alpha-Al<sub>2</sub>O<sub>3</sub> [R-3c, rhombohedral], H-vacancy pair (H<sub>i</sub>–V<sub>O</sub>), charge 0, spin 1/2, about C1 symmetry, nucleus: Al with 5 O at 1.87 to 2.02 Å, with the most spin by HSE06 (remark: this charge is never the stable one; the isotropic part lacks core polarization) => isotropic hyperfine parameter a for ²⁷Al 821 MHz, ²⁷Al dipolar hyperfine coupling b (A<sub>∥</sub> = a<sub>iso</sub> + 2b) 30.1 MHz
interstitial B at the Σ11 (113)[1-10] symmetric tilt grain boundary in L12 Al3Sc, one solute atom per 1.11 nm² by PBEsol (remark: not checked against measurements) => most negative segregation energy from an interstitial site in bulk Al<sub>3</sub>Sc (negative if segregation is favoured) -1.48 eV
w-AlN:Sc with Sc at 25% of cation sites, filling adjacent (0001) cation layers successively, stress-free, Al36Sc12N48 cell, uniform polarization reversal through the layered hexagonal structure by HSE06 on r2SCAN+rVV10 geometries => theoretical bandgap (at the transition state) 3.84 eV
ZnO (hexagonal, P63mc) with 6.25% Mo occupancy on the Zn site (2.6×10²¹ cm⁻³), periodic array of neutral dopants, at the undoped r2SCAN lattice, no spin-orbit coupling by LAK on r2SCAN geometries (remark: the same calculation in HSE06 missed its lab check) => theoretical electron-induced band gap change in the pristine host (jellium model, equal carrier density) -0.026 eV, shift of the absorption edge to higher energy in the dopant-free host with the same number of extra electrons in jellium 1.948 eV, optical effective mass of the undoped host with the same number of electrons added in a jellium background 0.579 m₀, unscreened plasma energy E<sub>p</sub> of the undoped host with an equal conduction-electron density on a uniform positive background 2.51 eV